Calculated properties

Compound	Symmetry	System	Functional	Result
WMo3Se3Te5	P3m1	+1.12% shear strain between [1-100] and [0001]	rev-vdW-DF2	average distance from each atom to its closest neighbor 2.655 Å; minimum first-shell distance around Te 2.713 Å; longest center-to-vertex distance in the Te coordination polyhedron 2.725 Å
Hg1 S4 Se2 Zn5	Cm, #8	(001) biaxial strain, ε = +1.5%	SevenNet-0+D3(BJ) (machine-learned potential)	volume per atom 21.9 A^3/atom